Calculated properties

[r2SCAN] β-silicon nitride, Ta interstitial, in its lowest form at each charge (remark: the supercell may bias an open shell's anisotropy; not checked against measurements): lowest principal value of the elastic dipole (positive if it expands the crystal) (charge +2, Fermi level at the valence band top) = 4.6 eV, middle principal value of the elastic dipole (positive if it expands the crystal) (charge +2, Fermi level at the valence band top) = 7.2 eV, highest principal value of the elastic dipole (positive if it expands the crystal) (charge +2, Fermi level at the valence band top) = 7.2 eV
[ωB97M-V/SMD//B3LYP-D4] the third transition state in the aqueous cleavage of the Ge-H bond of Ge(OH)3-H by OH⁻, 3 further explicit waters, etchant at 1 mol/L, associative path; at this point: H transfer: intrinsic atomic orbital charge on the central Ge = 1.73 e, intrinsic atomic orbital charge on the leaving H = -0.43 e
[transition-state theory with Eckart tunneling on PW6B95-D3(BJ)//ωB97X-D3(BJ)] gas-phase reaction WF6 + Si(OH)(CH3)(OSiH3)2 → W(OSi(CH3)(OSiH3)2)F5 + HF, second reactant: a molecular model of a silanol beside a methyl; surface modeled: a low-k organosilicate (remark: not checked against measurements): log10 of the rate constant in cm³ molecule⁻¹ s⁻¹ (100 °C, high-pressure limit) = -22.4, log10 of the rate constant in cm³ molecule⁻¹ s⁻¹ (200 °C, high-pressure limit) = -21.1, log10 of the rate constant in cm³ molecule⁻¹ s⁻¹ (300 °C, high-pressure limit) = -20.2, log10 of the rate constant in cm³ molecule⁻¹ s⁻¹ (400 °C, high-pressure limit) = -19.6
[HSE06] polar orthorhombic Hf0.5Zr0.5O2 (space group 29) with cation-site Lu at 6.25% and compensating O vacancies on 1.56% of the O sublattice, stress-free, one quasi-random Hf15Zr15Lu2O63 cell (remark: not checked against measurements): lattice constant a = 5.263 Å, lattice constant b = 5.058 Å, lattice constant c = 5.095 Å